Calculated properties

| Crystal | System | Method | Remark | Arrhenius activation energy for reaction from the adsorbed state (400 °C) [eV] | lg(A/s⁻¹) for the forward reaction of the adsorbed reactant, T = 400 °C | log10[k(400 °C)/s⁻¹] for the adsorbed precursor state reacting | lg(k_rev/s⁻¹), T = 400 °C | Arrhenius activation energy for product desorption into the gas phase at 400 °C [eV] | lg(A/s⁻¹), desorption of the gaseous product, T = 400 °C |
|---|---|---|---|---|---|---|---|---|---|
| amorphous SiO2 with 4.1 OH per nm² | reaction [C7H17NO2Si]H* + MoO2Cl2 → [C7H17NO2Si]MoO2Cl* + HCl at a full inhibitor layer of (3-aminopropyl)triethoxysilane (bound by APTES + H* → SiC7H18NO2* + C2H6O; 1.4 per nm²), less one molecule per cell,, 1.45 nm² cell, gas at 10 Pa | transition-state theory on r2SCAN+rVV10 | not checked against measurements; one patch of a glass that a learned potential made; the slab has a lower form; with estimated vibrations | 1.30 | 14.0 | 4.2 | 12.1 | 0.25 | 15.0 |